We ran TASK on CaBa2NAs (P4/mmm, No. 123) (using the Sr2CaNAs cell parameters) (remark: doubtful: so small a gap may close between the k-points) and found that its calculated band gap is 0.03 eV.

We ran mBEEF on WCaO4 (P2/c, No. 13) and found that its calculated band gap is 3.84 eV.